{"formula": "GaAs/AlAs interface, pseudomorphic on GaAs0.875P0.125(001)", "measured": "the interface of AlAs with GaAs: valence band offset = 0.56 eV (GaAs's edge is the higher, (001) face); the interface of GaAs with AlAs: conduction band offset = 0.29 eV (AlAs's edge is the higher, 300 K)", "xc": "HSE06 with spin–orbit coupling", "electron barrier from the first layer into the second [eV]": 0.004, "hole barrier from the first layer into the second [eV]": 0.591, "calculated first layer's gap [eV]": 1.335, "calculated second layer's gap [eV]": 1.930}
{"formula": "CoGa3(001) on PbZrO3(001)", "xc": "r²SCAN+rVV10", "remark": "this method failed a lab check: work of separation", "work of separation [J/m²]": 1.48}
{"formula": "BaSnO3(100) on LiF(100)", "xc": "r²SCAN+rVV10", "work of separation [J/m²]": 1.22, "shortest distance across [Å]": 2.15, "interface dipole [eV]": 0.30}
{"formula": "CdSe0.625S0.375/Al0.1875In0.8125As interface, pseudomorphic on InAs(110)", "xc": "HSE06 with spin–orbit coupling", "hole barrier from the first layer into the second [eV]": -0.914, "calculated first layer's gap [eV]": 1.527, "calculated second layer's gap [eV]": 0.537}
{"formula": "Fm-3m Co(111) on R-3m Bi2Te2Se(0001)", "xc": "r²SCAN+rVV10", "remark": "this method failed a lab check: work of separation", "work of separation [J/m²]": 1.21}
{"formula": "Pt(110) on SiGe(110)", "xc": "r²SCAN+rVV10", "shortest distance across [Å]": 2.29, "interface dipole [eV]": 0.27}
{"formula": "C2/c Nb2O5(111) on R-3m BaNiF6(10-10)", "xc": "r²SCAN+rVV10", "work of separation [J/m²]": 0.64, "shortest distance across [Å]": 2.25, "interface dipole [eV]": 0.23}
{"formula": "Ni2Ge/InP(110) interface", "xc": "r²SCAN with HSE06 band edges", "remark": "this method failed a lab check: a barrier's change between two contacts on one III–V crystal; this method failed a lab check: a barrier's change between two nitrides or other such compounds on Si or Ge", "electron barrier [eV]": 0.34, "hole barrier [eV]": 1.00}